## RbAlAsH (R3m)
WC results
cell volume per atom: 22.8 Å³/atom

## FrCsPtH2 (P4/mmm, #123), 2/2 superlattice
DD-r²SCANH results
theoretical E_gap: 2.62 eV